Calculated properties

gas-phase dissociation Mg(NH2)(OiPr)⁺ → Mg(OiPr)⁺ (rearranged) + NH2 / ωB97M-V//ωB97X-D3(BJ) (remark: not checked against measurements) / dissociation energy at 0 K 2.01 eV
dissociation of Ru(CO)3(OH2)⁺ into Ru(CO)2(OH2)⁺ and CO in the gas phase / ωB97M-V//ωB97X-D3(BJ) (remark: not checked against measurements; far from the other functionals) / dissociation energy at 0 K 1.44 eV
gas-phase dissociation ZnMe(iPr)⁺ → Zn(iPr)⁺ + CH3 / ωB97M-V//ωB97X-D3(BJ) (remark: not checked against measurements) / dissociation energy at 0 K 1.76 eV
fragmentation of gaseous IrF3(OH)⁺ to IrF2(OH)⁺ and a neutral F atom / ωB97M-V//ωB97X-D3(BJ) (remark: not checked against measurements; a ground state's spin is unsure) / dissociation energy at 0 K 2.30 eV
reaction AlOF⁺(g) → AlF(g) + O⁺(g) / ωB97M-V//ωB97X-D3(BJ) (remark: not checked against measurements) / dissociation energy at 0 K 7.56 eV
the gas-phase dissociation Al(iPr)2⁺ → Al(iPr) + iPr⁺ / ωB97M-V//ωB97X-D3(BJ) (remark: not checked against measurements) / dissociation energy at 0 K 2.77 eV
dissociation of WClBr⁻ into WCl⁻ and Br in the gas phase / ωB97M-V//ωB97X-D3(BJ) (remark: not checked against measurements; includes a large, rough spin-orbit shift; a ground state's spin is unsure; the ion may have a lower form) / dissociation energy at 0 K 4.05 eV
gas-phase dissociation Ti(iPr)(OMe)3⁻ → Ti(iPr)(OMe)2 + OCH3⁻ / ωB97M-V//ωB97X-D3(BJ) (remark: not checked against measurements) / dissociation energy at 0 K 3.26 eV
the gas-phase dissociation WF4(OH)⁺ → WF4 + OH⁺ / ωB97M-V//ωB97X-D3(BJ) (remark: not checked against measurements) / dissociation energy at 0 K 8.27 eV
the gas-phase dissociation Rh(hfac)(C2H4)2⁺ → Rh(hfac)(C2H4) + C2H4⁺, hfac: hexafluoroacetylacetonato / ωB97M-V//ωB97X-D3(BJ) (remark: not checked against measurements) / dissociation energy at 0 K 4.12 eV
gas-phase dissociation CoCp(N2)⁻ → Co(N2) + Cp⁻ / ωB97M-V//ωB97X-D3(BJ) (remark: not checked against measurements; spin-contaminated; a ground state's spin is unsure) / dissociation energy at 0 K 2.26 eV
dissociation of PbS2⁻ into PbS⁻ and S in the gas phase / ωB97M-V//ωB97X-D3(BJ) (remark: not checked against measurements) / dissociation energy at 0 K 3.06 eV
the gas-phase dissociation NH2OH⁻ (in loosely held pieces) → NH2⁻ + OH, parent molecule: hydroxylamine / ωB97M-V//ωB97X-D3(BJ) (remark: not checked against measurements; the ion is at best metastable) / dissociation energy at 0 K 1.85 eV
gas-phase dissociation HfCp2(OH)⁻ → HfCp(OH) + Cp⁻ / ωB97M-V//ωB97X-D3(BJ) (remark: not checked against measurements; spin-contaminated; more diffuse functions might bind the anion more; the ion is at best metastable) / dissociation energy at 0 K 2.49 eV
gas-phase dissociation MoO2(OMe)2⁻ → MoO(OMe)2⁻ + O / ωB97M-V//ωB97X-D3(BJ) (remark: not checked against measurements) / dissociation energy at 0 K 6.72 eV
gas-phase dissociation SnF4(NCMe)⁻ (in loosely held pieces) → SnF3(NCMe) + F⁻, NCMe: acetonitrile / ωB97M-V//ωB97X-D3(BJ) (remark: not checked against measurements) / dissociation energy at 0 K 3.69 eV